First-principles data

Task: estimate the r2SCAN result for Sb at the Σ5 (310)[001] symmetric tilt grain boundary in bcc Mo (one solute atom per 0.78 nm²) (remark: only its sign was checked against measurements).
Answer: change in ideal work of separation per segregant atom, Rice-Wang thermodynamic model, segregant remaining at its as-fractured site (negative if embrittling) -2.57 eV and segregation-induced change in ideal work of fracture per unit area, solute staying at its as-cleaved site -0.52 J m-2